Simulation summary

When Rb2PbO2 (P-1) is calculated with G0W0 from r2SCAN (with r2SCAN's spin-orbit coupling added), the computed smallest direct gap from G0W0 with spin-orbit coupling is 3.46 eV and the computed offset of the smallest direct gap above the band gap in G0W0 with SOC is 0.00 eV.
We ran G0W0 from r2SCAN (with r2SCAN's spin-orbit coupling added) on Hg2MoO4 (Cmcm) and found that its computed smallest direct gap from G0W0 with spin-orbit coupling is 3.83 eV and its computed offset of the smallest direct gap above the band gap in G0W0 with SOC is 0.00 eV.